At the r²SCAN+rVV10 level, Cl2FTi (P4_2/mmc) shows an E_form of -2.5 eV atom⁻¹.
At the r2SCAN level, Co2CsKO5 (R-3m) shows an E_form of -1.3 eV atom⁻¹.
According to r²SCANh, F2Ra2Te (P-3m1) has an E_form of -3.2 eV atom⁻¹.
At the r2SCAN level, AsBa4LiSe3 (P3m1) shows an E_form of -2.0 eV atom⁻¹.
According to r2SCAN, La2NiH6 (P21/m) has an E_form of -0.6 eV atom⁻¹.
At the r2SCAN level, Fe3Co5Si6 (P-1) shows an E_form of -0.4 eV atom⁻¹.
According to r2SCAN, CrHfS2 (Cmcm) has an E_form of -1.3 eV atom⁻¹.
At the optB86b-vdW level, AsKZn (P6_3/mmc) shows an E_form of -0.5 eV atom⁻¹.
At the r2SCAN level, Fe2Ni2SiP (P21/m) shows an E_form of -0.3 eV atom⁻¹.
According to r²SCAN+D4, Cl6O4S3 (C2) has an E_form of -0.6 eV atom⁻¹.
At the r2SCAN level, B2C2Li3Mg (P3m1) shows an E_form of -0.3 eV atom⁻¹.
At the PBE level, wurtzite manganese selenide shows an E_form of -0.4 eV atom⁻¹. Experimentally, MnSe (α, Fm-3m) has a formation enthalpy of -174.2 kJ/mol (298.15 K, weighted average of high-temperature measurements, vapour pressure and emf).